Calculated properties

1. clean monoclinic HfO₂(001), ordered monolayer of the carboxylic acid C7H5F9O2 (R-COOH → RCOO* + H*, R = 1H,1H,2H,2H-perfluorohexyl, H* on a surface anion), 3.79 molecules per nm², 1 per cell: BEEF-vdW on rev-vdW-DF2 geometries (remark: this kind of calculation missed its lab check; such changes were mostly too negative; the surface may rebuild to a lower form; includes a rearrangement of the surface) work function change upon coating (vacuum level shift, no band bending) 0.05 eV
2. clean Rh(111), ordered monolayer of the carboxylic acid C7H5F9O2 (R-COOH → RCOO* + ½ H2, R = 1H,1H,2H,2H-perfluorohexyl), 2.68 molecules per nm², 1 per cell: r²SCAN+rVV10 on rev-vdW-DF2 geometries (remark: this kind of calculation missed its lab check; such changes were mostly too negative) overlayer-induced change in work function ΔW -0.45 eV
3. bare NiAl(110), ordered monolayer of the alkyne C6H10 (R-C≡CH → RCC* + ½ H2, R = butyl), 4.33 molecules per nm², 1 per cell: rev-vdW-DF2 (remark: this kind of calculation missed its lab check; such changes were mostly too negative) overlayer-induced change in work function ΔW -1.37 eV
4. bare hexagonal La2O3(0001), ordered monolayer of the amine C4H11N (R-NH2 → RNH2*, R = butyl), 4.99 molecules per nm², 2 per cell: rev-vdW-DF2 (remark: this kind of calculation missed its lab check; such changes were mostly too negative) work function change upon coating (vacuum level shift, no band bending) -1.48 eV
5. clean W(110), ordered monolayer of the carboxylic acid C7H5F9O2 (R-COOH → RCOO* + ½ H2, R = 1H,1H,2H,2H-perfluorohexyl), 3.54 molecules per nm², 1 per cell: rev-vdW-DF2 (remark: this kind of calculation missed its lab check; such changes were mostly too negative; a carboxylate has bent over, and binds through its carbon too) overlayer-induced change in work function ΔW 0.79 eV
6. wurtzite ZnO, clean (101̄0) surface, ordered monolayer of the carboxylic acid C13H10O2 (R-COOH → RCOO* + H*, R = biphenyl-4-yl, H* on a surface anion), 3.98 molecules per nm², 2 per cell: rev-vdW-DF2 (remark: this kind of calculation missed its lab check; such changes were mostly too negative) work function change upon coating (vacuum level shift, no band bending) -1.28 eV
7. clean Ir(111), ordered monolayer of the amine C4H11N (R-NH2 → RNH2*, R = butyl), 5.24 molecules per nm², 1 per cell: BEEF-vdW on rev-vdW-DF2 geometries (remark: this kind of calculation missed its lab check; such changes were mostly too negative) overlayer-induced change in work function ΔW -3.57 eV
8. clean Re(0001), ordered monolayer of the phosphonic acid C8H19O3P (R-PO(OH)2 → RPO3H* + ½ H2, R = octyl), 4.36 molecules per nm², 2 per cell: optB88-vdW on rev-vdW-DF2 geometries (remark: this kind of calculation missed its lab check; such changes were mostly too negative; noisy by about 0.05 eV) overlayer-induced change in work function ΔW -2.53 eV
9. bare tetragonal SrTiO3(001), SrO-ended, ordered monolayer of the sulfonic acid C18H38O3S (R-SO3H → RSO3* + H*, R = octadecyl, H* on a surface anion), 4.95 molecules per nm², 3 per cell: BEEF-vdW on rev-vdW-DF2 geometries (remark: this kind of calculation missed its lab check; such changes were mostly too negative) work function change upon coating (vacuum level shift, no band bending) 2.12 eV
10. clean Ti(0001), ordered monolayer of the carboxylic acid C9H18O2 (R-COOH → RCOO* + ½ H2, R = octyl), 3.85 molecules per nm², 2 per cell: r²SCAN+rVV10 on rev-vdW-DF2 geometries (remark: this kind of calculation missed its lab check; r2SCAN+rVV10's magnetism here may be an artefact; such changes were mostly too negative; a carboxylate has bent over, and binds through its carbon too; without spin, though the layer may be magnetic) overlayer-induced change in work function ΔW -1.78 eV
11. Si(110) with every atop Si site capped by one H atom, ordered monolayer of the alkene C20H40 (Si-H* + R-CH=CH2 → Si-CH2CH2R*, R = octadecyl), 4.79 molecules per nm², 2 per cell: rev-vdW-DF2 (remark: this kind of calculation missed its lab check; such changes were mostly too negative) work function change upon coating (vacuum level shift, no band bending) -0.72 eV
12. bare AlN(10-10), ordered monolayer of the phosphonic acid C6H6F9O3P (R-PO(OH)2 → RPO3H* + H*, R = 1H,1H,2H,2H-perfluorohexyl, H* on a surface anion), 2.59 molecules per nm², 2 per cell: BEEF-vdW on rev-vdW-DF2 geometries (remark: this kind of calculation missed its lab check; such changes were mostly too negative; protons moved, so the layer isn't quite the equation's product) work function change upon coating (vacuum level shift, no band bending) 2.34 eV
13. α-quartz SiO2(10-10) with 7.6 vicinal silanols per nm², ordered monolayer of the silanetriol C10H7F17O3Si (O-H* + R-Si(OH)3 → O-Si(OH)2R* + H2O, R = 1H,1H,2H,2H-perfluorodecyl), 3.82 molecules per nm², 1 per cell: r²SCAN+rVV10 on rev-vdW-DF2 geometries (remark: this kind of calculation missed its lab check; such changes were mostly too negative; the silanes aren't cross-linked) work function change upon coating (vacuum level shift, no band bending) 2.10 eV
14. bare rutile GeO2(110), ordered monolayer of the sulfonic acid C8H18O3S (R-SO3H → RSO3* + H*, R = octyl, H* on a surface anion), 3.74 molecules per nm², 2 per cell: optB88-vdW on rev-vdW-DF2 geometries (remark: this kind of calculation missed its lab check; sensitive to the slab's thickness; such changes were mostly too negative) work function change upon coating (vacuum level shift, no band bending) -1.57 eV
15. clean β-Mo₂N(001) slab, ordered monolayer of the amine C4H11N (R-NH2 → RNH2*, R = butyl), 3.69 molecules per nm², 2 per cell: optB88-vdW on rev-vdW-DF2 geometries (remark: this kind of calculation missed its lab check; r2SCAN+rVV10's magnetism here may be an artefact; such changes were mostly too negative; noisy by about 0.05 eV) overlayer-induced change in work function ΔW -2.09 eV
16. bare Ru(0001), ordered monolayer of the phosphonic acid C18H39O3P (R-PO(OH)2 → RPO3H* + ½ H2, R = octadecyl), 3.17 molecules per nm², 1 per cell: BEEF-vdW on rev-vdW-DF2 geometries (remark: this kind of calculation missed its lab check; such changes were mostly too negative) overlayer-induced change in work function ΔW -2.03 eV